body-centered cubic V(100) grown on rhombohedral CuRhO<sub>2</sub>(01-12) by r2SCAN+rVV10 → smallest cross-interface atomic separation 1.86 Å, interface dipole barrier -0.781 eV
tetragonal BaNaO<sub>6</sub>SbTi in P4/nmm, No. 129 by HSE06 → theoretical E<sub>g</sub>^dir 4.10 eV, theoretical E<sub>gap</sub> with SO coupling 4.01 eV
trigonal MgCl<sub>2</sub>(0001)/cubic HfO<sub>2</sub>(111) interface by r2SCAN+rVV10 with HSE06 band edges → VBO (film − the substrate) -1.49 eV, CBO (film − the substrate) 0.0816 eV
bct In(001) grown on monoclinic HfO<sub>2</sub>(10-1), lattice match 4 by r2SCAN+rVV10 (remark: this method failed a lab check: work of separation) → ideal work of separation 0.739 J/m^2
body-centered cubic Ta(110)/cubic Ge(100) Schottky contact, lattice match 3 by r2SCAN+rVV10 with HSE06 band edges (remark: this method failed a lab check: a barrier's change between two metals on one substrate) → electron Schottky barrier 0.579 eV, hole Schottky barrier 0.0923 eV; vs expt.: Ta on Ge: Schottky barrier for electrons 0.552 eV (n-type, sputtered, no nitrogen)
Fm-3m Pt(100) on Pm-3m ScF3(100) by r2SCAN+rVV10 with HSE06 band edges (remark: this method failed a lab check: a barrier's change between two metals on one substrate) → electron Schottky barrier 2.59 eV, hole Schottky barrier 6.20 eV
rhombohedral CdCl<sub>2</sub>(0001)/trigonal Ge<sub>2</sub>Sb<sub>2</sub>Te<sub>5</sub>(0001) interface by r2SCAN+rVV10 with HSE06 band edges → VBO (film − the substrate) -4.17 eV, CBO (film − the substrate) 0.361 eV
rhombohedral Y<sub>6</sub>WO<sub>12</sub>(11-20) grown on hexagonal WS<sub>2</sub>(0001) by r2SCAN+rVV10 → ideal work of separation 0.433 J/m^2, smallest cross-interface atomic separation 2.86 Å, interface dipole barrier -0.381 eV
face-centered cubic Pd(111) grown on tetragonal Pt<sub>2</sub>Si(101), lattice match 4 by r2SCAN+rVV10 → ideal work of separation 3.00 J/m^2, smallest cross-interface atomic separation 2.47 Å, work function difference (film minus the substrate) 0.350 eV
cubic ZnGa<sub>2</sub>O<sub>4</sub>(110) grown on cubic Rb<sub>2</sub>Se(110), lattice match 2 by r2SCAN+rVV10 → ideal work of separation 1.06 J/m^2, smallest cross-interface atomic separation 2.39 Å, interface dipole barrier 1.75 eV
tetragonal Th<sub>2</sub>N<sub>2</sub>Te(102)/rhombohedral Ba<sub>2</sub>NF(10-14) interface by r2SCAN+rVV10 with HSE06 band edges → VBO (film − the substrate) 0.707 eV, CBO (film − the substrate) 0.914 eV
monoclinic Ca<sub>2</sub>GeHfO<sub>6</sub> in P2<sub>1</sub>/c, No. 14, partner: Al(001) by r2SCAN+rVV10 with HSE06's edges → electron injection barrier Φ<sub>e</sub> from the aluminum (001) electrode (r2SCAN+rVV10, band edges from HSE06) 2.53 eV, Φ<sub>Bp</sub> at the interface with Al(001) (r2SCAN+rVV10 with HSE06 band edges) 3.80 eV
I-42d SiO2(110) on Immm CsS(101), fit 4 by r2SCAN+rVV10 with HSE06 band edges → VBO (film − the substrate) -3.92 eV, CBO (film − the substrate) 1.21 eV
Pm-3m FeCo(110) on Pm-3m KZnF3(100), fit 2 by r2SCAN+rVV10 (remark: this method failed a lab check: work of separation) → ideal work of separation 1.16 J/m^2
P63/mmc Ti2AlN(0001) on F-43m ZnS(111)B, fit 3 by r2SCAN+rVV10 (remark: this method failed a lab check: work of separation) → ideal work of separation 3.54 J/m^2
cubic Ir(110) grown on tetragonal Sr<sub>3</sub>Ti<sub>2</sub>O<sub>7</sub>(001), lattice match 2 by r2SCAN+rVV10 → smallest cross-interface atomic separation 2.12 Å, interface dipole barrier 3.44 eV